1. monoclinic HfO2 (011) twin boundary, La on Hf site, substituting on the most compressed Hf site, charge -1, one solute atom per 1.13 nm²: r2SCAN (remark: not checked against measurements; no finite-size charge correction; the two grains differ in potential) segregation energy relative to a substitutional site in bulk HfO2 (negative = favorable segregation) -0.66 eV